At the DFT (PBEsol) level, a (010) film of CaNiAl (about 8 Å thick (on the ordered crystal's own axes), with Pd for the outermost Ni) shows a density of states within about 0.2 eV of the Fermi level of 0.403 states/eV per atom.
At the r2SCAN meta-GGA level, the (100) facet of tetragonal francium copper fluoride (FrCuF₃) [#140] (9.9 Å thick film) (remark: doubtful) shows a work function of 5.81 eV.
According to HSE06 hybrid DFT, tetragonal Ca-Ni-Cu compound CaNi₂Cu₄ (101) [#139] (3.8 Å thick film) (remark: doubtful) has a density of states within about 0.2 eV of the Fermi level of 0.281 states/eV per atom.
At the HSE06 hybrid DFT level, monoclinic In₅Ga₂P₂As₅ [#8] shows a calculated widest gap near the Fermi level of 0.438 eV and a calculated gap between filled and empty levels of 0.438 eV.
According to r2SCAN+SOC, a neutral Vac_{V} center (site 1 of 2) in rhombohedral vanadium niobium tantalum carbide (V₂NbTa₂C₅) [#160] (40-atom host supercell, chemical potentials taken from the elemental phases) has a formation energy of 4.73 eV.
According to HSE06 hybrid DFT, a sheet of MnSn2O2Cl2 [C2/m] (1 layer) (remark: not the ground state) has an ionization potential of 6.27 eV.
At the r2SCAN meta-GGA level, a neutral Cu_{Co} center in monoclinic Co-Cu-Al compound CoCuAl [#11] (24-atom host supercell, chemical potentials taken from the elemental phases) shows a formation energy of 0.10 eV.
At the rMS-RPBEl level, tetragonal Mg-Ga-Al compound MgGa₂Al₂ [#139] shows a calculated band gap of 0.00 eV.